Calculated properties

Within r2SCAN+rVV10//rev-vdW-DF2, the reaction Ti(C6H6)2* → Ti(cyclo[CCHCHCHCHCH])(C6H6)* + H* on Si-terminated C54-TiSi2(111) precovered with 15.4 Si per nm² (slab area 1.82 × 10⁻¹⁴ cm² per cell) (remark: the same calculation in rev-vdW-DF2 missed its lab check on clean surfaces' barriers; the surface itself rearranges; the barrier may be too high, as the path starts above the reactants' lowest state; the layer is metastable; the barrier may be too low, as DFT didn't follow the whole path) is found to have an activation barrier from the adsorbed reactant of 0.77 eV.
the reaction Mo((CH3)3CN)2(N(CH3)2)2* → Mo(CH3C(CH2)(CH3)N)((CH3)3CN)(N(CH3)2)2* + H* on Mo(110) precovered with 14.3 Zn per nm² (slab area 1.75 × 10⁻¹⁴ cm² per cell) was studied in RPBE//rev-vdW-DF2 (remark: the reactant is unbound in this method, so this means little), where its activation barrier from the adsorbed reactant equals 2.22 eV.
the CH2CCCCH2_ads → CH2CC_ads + CH2C_ads step on the Ru/Si-terminated surface of CsCl-type RuSi(110) was studied in optB88-vdW//rev-vdW-DF2 (remark: the same calculation in rev-vdW-DF2 missed its lab check), where its activation barrier from the adsorbed reactant equals 0.74 eV and its energy of the transition state relative to the gas-phase reactant equals -1.55 eV.
the reaction CH3CH2CH2* → CH3CH2CH* + H* on Ru(10-15) was studied in RPBE//rev-vdW-DF2, where its activation barrier from the adsorbed reactant equals 0.47 eV.
Within r2SCAN+rVV10//rev-vdW-DF2, the reaction CCO* → CO* + C* on W(110) (remark: the same calculation in rev-vdW-DF2 missed its lab check) is found to have an activation barrier from the adsorbed reactant of 0.89 eV.
the dissociation of SiCl3OC(CH3)(CHC(CH3)(O))* into SiCl2OC(CH3)(CHC(CH3)(O))* and Cl* on Si-terminated PtSi(011) (lattice parameters b < a < c) was studied in optB88-vdW//rev-vdW-DF2 (remark: the same calculation in rev-vdW-DF2 missed its lab check; a lower, chelated state may have been missed), where its activation barrier from the adsorbed reactant equals 0.90 eV.
AlF2(ads) → AlF(ads) + F(ads) on the Rh(111) surface was studied in r2SCAN+rVV10//rev-vdW-DF2 (remark: the same calculation in rev-vdW-DF2 missed its lab check; the slab's lower magnetic state isn't used), where its activation barrier from the adsorbed reactant equals 1.25 eV.
Within r2SCAN+rVV10//rev-vdW-DF2, the reaction Al(N(CH3)2)(Me-amd)* → Al(N(CH3)2)* + Me-amd* on Al-terminated θ-CuAl2(001) (Me-amd: N,N'-dimethylacetamidinate) (remark: the same calculation in rev-vdW-DF2 missed its lab check) is found to have an activation barrier from the adsorbed reactant of 0.89 eV.
the decomposition of surface-bound SiHCH3 to surface-bound CH3 and SiH on silicon-terminated NiSi2(111) was studied in r2SCAN+rVV10//rev-vdW-DF2 (remark: the same calculation in rev-vdW-DF2 missed its lab check), where its activation barrier from the adsorbed reactant equals 1.35 eV.
dissociation of adsorbed Cu(CH3CH(CH3)NC(CH3)NC(CH3)CH3) into Cu* and CH3CH(CH3)NC(CH3)NC(CH3)CH3* on Cu(111) was studied in RPBE//rev-vdW-DF2, where its activation barrier from the adsorbed reactant equals 2.33 eV.
dissociation of adsorbed SiI3 into SiI2* and I* on Si-terminated Mo3Si(110) was studied in optB88-vdW//rev-vdW-DF2 (remark: the same calculation in rev-vdW-DF2 missed its lab check), where its activation barrier from the adsorbed reactant equals 0.17 eV.
the elementary reaction *Al(acac)Cl2 → *Al(acac)Cl + *Cl over Al/Sc-terminated Al3Sc(111) (acac: acetylacetonate) was studied in rev-vdW-DF2 (remark: this method missed its lab check), where its activation barrier from the adsorbed reactant equals 0.34 eV and its energy of the transition state relative to the gas-phase reactant equals -1.55 eV.
Within r2SCAN+rVV10//rev-vdW-DF2, the reaction CH3CH2CH2* → CH3CH2CH* + H* on Si-terminated HfSi(210) (axes b < c < a) (remark: the same calculation in rev-vdW-DF2 missed its lab check) is found to have an activation barrier from the adsorbed reactant of 0.66 eV.
the dissociation of adsorbed CH3NHCHCH into adsorbed CH3NCHCH and H on the Co/Si-terminated CoSi(100) surface was studied in r2SCAN+rVV10//rev-vdW-DF2 (remark: the same calculation in rev-vdW-DF2 missed its lab check; the slab's lower magnetic state isn't used), where its activation barrier from the adsorbed reactant equals 0.74 eV.
Within r2SCAN+rVV10//rev-vdW-DF2, HN(CH3)2* ⟶ CH3NHCH2* + H* at the Si-terminated (011) facet of RhSi (MnP structure type, lattice constants b < a < c) (remark: the same calculation in rev-vdW-DF2 missed its lab check) is found to have an activation barrier from the adsorbed reactant of 1.51 eV and an energy of the transition state relative to the gas-phase reactant of -0.28 eV.
the reaction TiCp(NH)Cl2* → TiCpCl2* + NH* on N/Ti-terminated TiN(100) was studied in r2SCAN+rVV10//rev-vdW-DF2 (remark: the same calculation in rev-vdW-DF2 missed its lab check; a lower path, on which other bonds change too, may exist; a much lower path may exist), where its activation barrier from the adsorbed reactant equals 2.05 eV.
Within optB88-vdW//rev-vdW-DF2, the reaction Ir(C2H4)2(Cp)* → Ir(cyclo[CCHCHCHCH])(C2H4)2* + H* on Ir(211) precovered with 5.5 H per nm² (slab area 1.82 × 10⁻¹⁴ cm² per cell) (remark: the same calculation in rev-vdW-DF2 missed its lab check on clean surfaces' barriers) is found to have an activation barrier from the adsorbed reactant of 1.03 eV and an energy of the transition state relative to the gas-phase reactant of -1.47 eV.
Within optB88-vdW//rev-vdW-DF2, the dissociation step *AlH(CH3)F → *AlHF + *CH3 on the (110) facet of RhAl terminated by both Al and Rh (remark: the same calculation in rev-vdW-DF2 missed its lab check) is found to have an activation barrier from the adsorbed reactant of 0.83 eV and an energy of the transition state relative to the gas-phase reactant of -1.83 eV.
H loss from CNH2* to give CNH* and H* on the Si-terminated (210) facet of TiSi (axis convention b < c < a) was studied in r2SCAN+rVV10//rev-vdW-DF2 (remark: the same calculation in rev-vdW-DF2 missed its lab check), where its activation barrier from the adsorbed reactant equals 1.22 eV.
Within optB88-vdW//rev-vdW-DF2, the reaction Al(CH3CH(CH2)CH3)Br2* → Al(CH3CH(CH2)CH3)Br* + Br* on Al-terminated γ-TiAl(110) (remark: the same calculation in rev-vdW-DF2 missed its lab check; the top lies below the separated reactants or products) is found to have an activation barrier from the adsorbed reactant of 0.10 eV and an energy of the transition state relative to the gas-phase reactant of -1.89 eV.
Within r2SCAN+rVV10//rev-vdW-DF2, the reaction MoHCp2* → MoCp2* + H* on Mo/N-terminated β-Mo2N(001) (remark: the same calculation in rev-vdW-DF2 missed its lab check) is found to have an activation barrier from the adsorbed reactant of 0.29 eV.
Within optB88-vdW//rev-vdW-DF2, CH3CH(ads) → CH2CH(ads) + H(ads) on the Pt(111) surface (remark: the same calculation in rev-vdW-DF2 missed its lab check) is found to have an activation barrier from the adsorbed reactant of 0.68 eV.
Within rev-vdW-DF2, the reaction Al(CH3CH(CH2)CH3)3* → Al(CH3CH(CH2)CH3)2* + CH3CH(CH2)CH3* on Al/Ni-terminated NiAl(110) precovered with 12.2 Al per nm² (slab area 1.64 × 10⁻¹⁴ cm² per cell) (remark: this method missed its lab check on clean surfaces' barriers) is found to have an activation barrier from the adsorbed reactant of 0.03 eV, an energy of the transition state relative to the gas-phase reactant of -1.11 eV and an energy of the transition state less that on the clean surface, both relative to the gas of 0.05 eV.
the bond scission of adsorbed CHNCH that gives HCN* and CH* on Si-terminated MoSi2(112) with the tetragonal crystal structure was studied in r2SCAN+rVV10//rev-vdW-DF2 (remark: the same calculation in rev-vdW-DF2 missed its lab check; the surface itself rearranges), where its activation barrier from the adsorbed reactant equals 1.19 eV.
the dissociation of adsorbed PH3 into adsorbed PH2 and H on the Al/Co-terminated CoAl(110) surface was studied in r2SCAN+rVV10//rev-vdW-DF2 (remark: the same calculation in rev-vdW-DF2 missed its lab check; the saddle is mainly another motion than the bond's breaking; the slab's lower magnetic state isn't used), where its activation barrier from the adsorbed reactant equals 0.05 eV and its energy of the transition state relative to the gas-phase reactant equals -1.88 eV.
the reaction Co(EtCp)* → Co(cyclo[C(CHCH3)CHCHCHCH])* + H* on Co(0001) was studied in RPBE//rev-vdW-DF2 (remark: the barrier may be too low, as DFT didn't follow the whole path), where its activation barrier from the adsorbed reactant equals 1.56 eV.
Within RPBE//rev-vdW-DF2, the reaction Al(C2H5)2(acac)* → Al(C2H5)2* + acac* on Al-terminated RuAl(100) (acac: acetylacetonate) (remark: only an estimate, as no saddle converged) is found to have an activation barrier from the adsorbed reactant of 1.55 eV and an energy of the transition state relative to the gas-phase reactant of 0.80 eV.
Within optB88-vdW//rev-vdW-DF2, the cleavage of one H atom from adsorbed CNH2 to form CNH* and H* on the Sc/Si termination of ScSi(010) (axes chosen so that c < a < b) (remark: the same calculation in rev-vdW-DF2 missed its lab check; the program warned about an electronic state) is found to have an activation barrier from the adsorbed reactant of 0.90 eV.
Within optB88-vdW//rev-vdW-DF2, the reaction CH3* → CH2* + H* on Si-terminated tetragonal WSi2(112) (remark: the same calculation in rev-vdW-DF2 missed its lab check; the surface itself rearranges) is found to have an activation barrier from the adsorbed reactant of 1.62 eV.
Within r2SCAN+rVV10//rev-vdW-DF2, dissociation of adsorbed SiHI into SiI* and H* on Si-terminated CoSi2(111) (remark: the same calculation in rev-vdW-DF2 missed its lab check) is found to have an activation barrier from the adsorbed reactant of 0.85 eV.
Within r2SCAN+rVV10//rev-vdW-DF2, CH3CH2CH2* ⟶ CH3CH2CH* + H* at the Ni-terminated (100) facet of δ-phase Ni2Si (lattice constants b < a < c) (remark: the same calculation in rev-vdW-DF2 missed its lab check) is found to have an activation barrier from the adsorbed reactant of 0.66 eV.
the reaction SiH2Cl* → SiHCl* + H* on Ni(111) was studied in rev-vdW-DF2 (remark: this method missed its lab check), where its activation barrier from the adsorbed reactant equals 0.16 eV.